Calculated properties

[DFT (r2SCAN)] Ag diffusion along the Σ5 (310)[001] symmetric tilt grain boundary in fcc Cu (remark: this method missed its lab check; may depend on the cell's width): Ag interstitial(cy) migration barrier along [001] = 1.30 eV, Ag interstitial(cy) migration barrier along [1-30] = 1.37 eV
[DFT-PBEsol] Ag diffusion along the Σ9 (221)[1-10] symmetric tilt grain boundary in fcc Au (remark: the same calculation in r2SCAN missed its lab check; may depend on the cell's width): Ag interstitial(cy) migration barrier along [1-10] = 0.52 eV